Crystal  Space group  Functional  Atomic volume [Å³ per atom]
Ca2WSeO8  No. 82  DFT-PBEsol  12.6
MgNb2B6  No. 191  DFT-PBEsol  9.0
ZrCoSi2  No. 166  PET-OMat-S (machine-learned potential)  14.6
PdIn2  No. 225  HISS  21.6